First-principles data

NaNdFeWO6 (space group P21) by r2SCAN+U (remark: 4f levels left out) -> calculated band gap 2.02 eV
monoclinic CoFe2Se4 (space group C2/m) by DFT-r2SCAN -> calculated band gap 0.00 eV
trigonal NaHfReH6 (space group P3m1) by DFT-HSE06 -> calculated band gap 2.28 eV
rhombohedral Ti6HCl12 (space group R-3) by r2SCAN+rVV10 -> calculated band gap 0.49 eV
monoclinic Fe4SiP3 (space group Pm) by DFT-r2SCAN -> calculated band gap 0.00 eV
tetragonal KSb4F13 (space group I4/m) by r2SCAN+rVV10 -> calculated band gap 5.11 eV
monoclinic LaB3O6 (space group C2) by DFT-HSE06 -> calculated band gap 6.95 eV
RbCa2InBr6 (space group Amm2) by HSE06 with spin-orbit coupling -> calculated band gap 4.23 eV
cubic V2O5 (space group I213) by r2SCAN+U -> calculated band gap 3.32 eV [observed: V2O5 (Pmmn): band gap 2.23 eV]
orthorhombic HfNI (space group Pmmn), start: r²SCAN by GW (G₀W₀@r2SCAN) -> calculated band gap 3.27 eV
CaO3(BrO3) (space group Cc) by DFT-r2SCAN -> calculated band gap 1.72 eV
cubic Rb2NaTlF6 (space group Fm-3m) by DFT-HSE06 -> calculated band gap 5.73 eV
cubic Ca3SbP (space group Pm-3m) by DFT-HSE06 -> calculated band gap 1.22 eV
triclinic Li2FePdO4 (space group P-1) by DFT-r2SCAN -> calculated band gap 0.84 eV
monoclinic YScH2Br4 (space group Pm) by DFT-HSE06 -> calculated band gap 3.84 eV
LaCuMgSe3 (space group Cmcm) by HSEsol -> calculated band gap 1.68 eV
Hg3InBr3Cl3 (space group R-3) by DFT-HSE06 -> calculated band gap 2.67 eV
orthorhombic Mg3TaO3F5 (space group Pmm2) by DFT-HSE06 -> calculated band gap 5.45 eV
monoclinic BiMnS2Br (space group C2/m) by DFT-r2SCAN -> calculated band gap 1.78 eV
orthorhombic LuY2O4I (space group Cmcm) by DFT-HSE06 -> calculated band gap 5.46 eV
tetragonal Ta4Co5As5 (space group I-4) by DFT-HSE06 -> calculated band gap 1.89 eV
monoclinic Rb2AuTaS4 (space group C2) by r2SCAN+rVV10 -> calculated band gap 2.43 eV
tetragonal Pa2Ir2Sn (space group P4/mbm) by DFT-r2SCAN -> calculated band gap 0.00 eV
TlAgTe (space group R-3m) by DFT-HSE06 -> calculated band gap 0.75 eV
LaSb3F12 (space group Cm) by r2SCAN+D3 -> calculated band gap 5.27 eV
RaBaPb (space group Pnma) by r2SCAN+rVV10 -> calculated band gap 0.15 eV
Tl3AlF6 (space group I4/mmm) by DD-r2SCANH with spin-orbit coupling -> calculated band gap 5.10 eV
CsCuAu2S2 (space group C2/m) by DFT-HSE06 -> calculated band gap 2.07 eV
hexagonal V3Fe3BeB2 (space group P-62m) by DFT-PBE -> calculated band gap 0.00 eV
wurtzite-kesterite Cu2ZnSiS4 by DFT-HSE06 -> calculated band gap 3.06 eV [observed: Cu2ZnSiS4 (wurtz-stannite, Pmn21): band gap 3.1 eV (indirect, E parallel to c, extrapolated to 0 K)]
hexagonal CuNb3Se6 (space group P6322) by r2SCAN+rVV10 -> calculated band gap 0.00 eV
monoclinic Ca2BeF6 (space group C2) by DFT-HSE06 -> calculated band gap 9.62 eV